We ran HSE06 on the neutral Rb vacancy (7-fold site) in glaserite-type Rb3LuP2O8 (42 atoms/cell) and found that its total magnetic moment per cell is 1 μ_B.
When Rb2TeBrCl3I2 in Cm, no. 8 is calculated with r2SCAN, the aggregate shear-wave velocity V_S is 1.137 km/s and the Debye temperature from elastic constants is 113.4 K.
When the Sn4PSe3 (100) surface in I4/mmm, no. 139 (slab thickness = 5.8 Å) is calculated with LDA, the electron work function is 4.8 eV.
When the (110) surface of RuIrO4 in I41md (6.7 Å film) is calculated with optPBE-vdW (remark: doubtful: it includes the strain energy of another functional's geometry), the surface formation energy is 2.0 J/m2.